formula, symmetry, system, theory, maximum p-type power factor at room temperature (τ = 10 fs) [μW/(cm K²)], "p-type PF_max (best axis, 300 K, τ = 10 fs) [μW/(cm K²)]", p-type PF_best/PF_worst at room temperature and the optimal doping for the best axis
Ca2LaGeN, P4/mbm, "temperature: 300, bands: hse06, doping: 20", "Boltzmann transport at a constant relaxation time (r2SCAN's bands fitted to HSE06's, with spin-orbit coupling)", 6.3, 10.7, 99.8